According to HSE06, BaCaZn2Ag2 [P-3m1] has a density of electronic states g(E) within roughly 0.2 eV on either side of the Fermi level of 0.527 states/eV per atom.

According to r2SCAN, NbTiSb [P4/nmm, no. 129] has a density of electronic states g(E) within roughly 0.2 eV on either side of the Fermi level of 0.729 states/eV per atom, an unscreened plasma energy averaged over polarisation directions of 3.991 eV, a ħω_p,ab of 4.583 eV, a c-axis unscreened plasma energy of 2.405 eV, a ⟨ρλ⟩ (orientational average) of 12.95 10⁻¹⁶ Ω m² and a ρλ figure of merit for basal-plane transport of 9.854 10⁻¹⁶ Ω m².

According to PBEsol, ScB2 [P6/mmm] (on the lattice of AlB2) has a density of electronic states g(E) within roughly 0.2 eV on either side of the Fermi level of 0.277 states/eV per atom, a mean Fermi velocity ⟨vF⟩ of 6.416 10⁵ m/s, a Hill-averaged shear modulus GH of 280.6 GPa, an E_VRH of 659.0 GPa, a single-crystal elastic constant C11 of 735.1 GPa and a single-crystal elastic constant C12 of 121.5 GPa.

At the PBEsol level, GeTiN2O [I4mm, no. 107] (fixed HfTiN2O cell) shows a density of electronic states g(E) within roughly 0.2 eV on either side of the Fermi level of 0.046 states/eV per atom.

At the r2SCAN level, RhSn [P6_3/mmc, no. 194] shows a density of electronic states g(E) within roughly 0.2 eV on either side of the Fermi level of 0.358 states/eV per atom, a mean Fermi velocity ⟨vF⟩ of 8.160 10⁵ m/s, an unscreened plasma energy averaged over polarisation directions of 6.247 eV, a ħω_p,ab of 7.043 eV, a ⟨ρλ⟩ (orientational average) of 11.52 10⁻¹⁶ Ω m² and a ρλ figure of merit for basal-plane transport of 9.223 10⁻¹⁶ Ω m².

At the OFR2 level, Sr2MgIn3 [Cm, no. 8] shows a density of electronic states g(E) within roughly 0.2 eV on either side of the Fermi level of 0.403 states/eV per atom.

At the PBEsol level, Al2In2NAsSb2 [Fmm2] shows a density of electronic states g(E) within roughly 0.2 eV on either side of the Fermi level of 0.112 states/eV per atom, a Hill-averaged shear modulus GH of 25.04 GPa, an E_VRH of 66.65 GPa, a VRH Poisson's ratio of 0.331, an isotropic aggregate VP of 4.324 km/s and a transverse sound velocity vt of the polycrystalline aggregate of 2.175 km/s.

According to r2SCAN, Ga2NP [P3m1, no. 156] (+2.4% biaxial strain in (10-10), no Poisson relaxation) (remark: doubtful: the average over energy may be far from the value at the Fermi level itself, and can even change the other way) has a density of electronic states g(E) within roughly 0.2 eV on either side of the Fermi level of 0.068 states/eV per atom.

At the TM level, Y2Pt3AuAl2 [P3m1] (on the lattice of Y2Pt3NiAl2) shows a density of electronic states g(E) within roughly 0.2 eV on either side of the Fermi level of 0.513 states/eV per atom.

According to MS-B86bl, Ga4NAs2P [R3m, no. 160] has a density of electronic states g(E) within roughly 0.2 eV on either side of the Fermi level of 0.070 states/eV per atom.

At the r2SCAN level, In5Sn [Cmmm, no. 65] shows a density of electronic states g(E) within roughly 0.2 eV on either side of the Fermi level of 0.448 states/eV per atom, an unscreened plasma energy averaged over polarisation directions of 9.352 eV and a ⟨ρλ⟩ (orientational average) of 8.186 10⁻¹⁶ Ω m².

According to vdW-DF3-opt2, MgHfCu2 [P4/mmm, no. 123] has a density of electronic states g(E) within roughly 0.2 eV on either side of the Fermi level of 0.667 states/eV per atom and a mean Fermi velocity ⟨vF⟩ of 4.466 10⁵ m/s.